{"compound": "cubic RuAl(111)/monoclinic YNbO4(22-1) Schottky contact", "method": "r2SCAN+rVV10 with HSE06 band edges", "remark": "this method failed a lab check: a barrier's change between two metals on one substrate", "n-type Schottky barrier [eV]": 1.69, "p-type Schottky barrier [eV]": 3.49}
{"compound": "Fm-3m Rh(110) on Pnma LaGaO3(001)", "method": "r2SCAN+rVV10", "remark": "this method failed a lab check: work of separation", "ideal work of separation (W_sep) [J/m^2]": 1.85}
{"compound": "pyrochlore Ca2Ta2O7(100) covered by orthorhombic BiVO4(010)", "method": "r2SCAN+rVV10", "minimum distance across the interface d_min [Å]": 2.06, "interfacial dipole energy [eV]": 1.15}
{"compound": "Sc3W on an amorphous ZrO2 substrate", "method": "DFT (r2SCAN)", "remark": "a learned potential made the glass; this method failed a lab check: effective work function on HfO₂", "effective work function (EWF) [eV]": 3.60}
{"compound": "beta-GaO2H", "space_group": "Pmn21", "method": "DFT (r2SCAN)", "magnetization M [μ_B/atom]": 0.00}
{"compound": "In3Hf on an amorphous Al2O3 substrate", "method": "r2SCAN with HSE06 band edges", "remark": "a learned potential made the glass; doubtful", "p-type Schottky barrier [eV]": 4.36}
{"compound": "R-3m GeSb2Te4(0001) on Pmn21 AgCu2PS4(010)", "method": "r2SCAN+rVV10 with HSE06 band edges", "valence band offset Ev(GeSb2Te4) − Ev(AgCu2PS4) [eV]": 1.33, "conduction band offset Ec(GeSb2Te4) − Ec(AgCu2PS4) [eV]": -0.941}
{"compound": "cubic SnHf", "space_group": "P213", "method": "DFT (r2SCAN)", "D_calc [g cm⁻³]": 10.99, "energy above the convex hull of competing phases [meV atom⁻¹]": 98, "cohesive energy (E_coh) [eV per atom]": 5.11, "N(EF) [per eV per atom]": 0.86}
{"compound": "cubic SnTe(100)/rock-salt MgO(100) heterojunction", "method": "r2SCAN+rVV10 with HSE06 band edges", "valence band offset Ev(SnTe) − Ev(MgO) [eV]": 2.63, "conduction band offset Ec(SnTe) − Ec(MgO) [eV]": -3.81}
{"compound": "cubic BN(100) covered by rhombohedral Ba2NF(10-14)", "method": "r2SCAN+rVV10", "ideal work of separation (W_sep) [J/m^2]": 2.25, "minimum distance across the interface d_min [Å]": 1.43, "interfacial dipole energy [eV]": -2.42}
{"compound": "wurtzite-stannite Cu2ZnSiS4(110) covered by MAX-phase V2GaC(0001)", "method": "r2SCAN+rVV10", "minimum distance across the interface d_min [Å]": 2.28, "interfacial dipole energy [eV]": 0.376}
{"compound": "orthorhombic PdP2O6(210) covered by rhombohedral Bi2Te2S(0001)", "method": "r2SCAN+rVV10", "ideal work of separation (W_sep) [J/m^2]": 0.543, "minimum distance across the interface d_min [Å]": 2.69, "interfacial dipole energy [eV]": -2.19}
{"compound": "orthorhombic BaZnOS(110) covered by bcc Nb(110), fit 3", "method": "r2SCAN+rVV10", "remark": "this method failed a lab check: work of separation", "ideal work of separation (W_sep) [J/m^2]": 2.90}
{"compound": "trigonal HfSe2(0001)/rhombohedral RbLaO2(0001) heterojunction", "method": "r2SCAN+rVV10 with HSE06 band edges", "valence band offset Ev(HfSe2) − Ev(RbLaO2) [eV]": -0.00992, "conduction band offset Ec(HfSe2) − Ec(RbLaO2) [eV]": -3.76}
{"compound": "Gd3Si5/BeTe(110) metal-semiconductor junction", "method": "DFT (r2SCAN)", "areal energy density of the interface [J/m^2]": -0.0905}
{"compound": "tetragonal ScNd2Si2", "space_group": "P4/mbm", "system": "(221) slab", "method": "DFT (r2SCAN)", "work function Φ [eV]": 3.20}
{"compound": "Bi2Se3/HfSSe vdW heterojunction", "method": "HSE06 with r2SCAN's spin-orbit shift", "calculated bandgap of HfSSe [eV]": 1.41, "calculated bandgap of Bi2Se3 [eV]": 0.915}
{"compound": "rhombohedral Bi2Se3(0001)/trigonal HfSe2(0001) heterojunction", "method": "r2SCAN+rVV10 with HSE06 band edges", "valence band offset Ev(Bi2Se3) − Ev(HfSe2) [eV]": -0.0625, "conduction band offset Ec(Bi2Se3) − Ec(HfSe2) [eV]": -0.840}
{"compound": "P-62m TaN(10-10) on Cm ScAl3N4(010) [wurtzite (11-20)]", "method": "r2SCAN+rVV10", "remark": "this method failed a lab check: work of separation", "ideal work of separation (W_sep) [J/m^2]": 3.23}
{"compound": "MgCl2/ZrSe3 vdW heterojunction", "method": "HSE06 with r2SCAN's spin-orbit shift", "calculated bandgap of ZrSe3 [eV]": 1.22, "calculated bandgap of MgCl2 [eV]": 7.44}
{"compound": "Pnma NdScO3(100) on I-42d CuInS2(110)", "method": "r2SCAN+rVV10 with HSE06 band edges", "remark": "4f levels left out", "valence band offset Ev(NdScO3) − Ev(CuInS2) [eV]": -2.04, "conduction band offset Ec(NdScO3) − Ec(CuInS2) [eV]": 2.89}
{"compound": "PtSSe/Mo0.25W0.75Te2 vdW heterojunction", "method": "r2SCAN+rVV10", "areal binding energy [meV Å⁻²]": 15.8, "interlayer distance d [Å]": 3.68, "interface dipole potential step [eV]": 0.0676}
{"compound": "cubic ScS(100) covered by cubic La(100)", "method": "r2SCAN+rVV10", "ideal work of separation (W_sep) [J/m^2]": 1.62, "minimum distance across the interface d_min [Å]": 2.89, "junction contact potential [eV]": 0.0774}
{"compound": "tetragonal LaOF(100) covered by cubic Sc4C3(110)", "method": "r2SCAN+rVV10", "ideal work of separation (W_sep) [J/m^2]": 1.80, "minimum distance across the interface d_min [Å]": 1.97, "interfacial dipole energy [eV]": 0.401}